First-principles data

Within transition-state theory on optB88-vdW//r2SCAN+rVV10, the reaction O-H* + SiH2I2 → O-SiH2I* + HI at a full inhibitor layer of (dimethylamino)trimethylsilane (bound by SiMe3(NMe2) + H* → SiC3H9* + C2H7N; 2.8 per nm²), less one molecule per cell, on amorphous SiO2 with 4.1 OH/nm² (1.45 nm² surface unit cell, gas-phase pressure of 10 Pa) (remark: not checked against measurements; from a constrained structure, not a true saddle; one patch of a glass that a learned potential made; the slab has a lower form; with estimated vibrations) is found to have a log10(r_net / s⁻¹) per site at 250 °C, competing reactions neglected of -4.2, a log10(r_net / s⁻¹) per site at 400 °C, competing reactions neglected of -3.5 and a log10(r_net / s⁻¹) per site at 550 °C, competing reactions neglected of -3.0.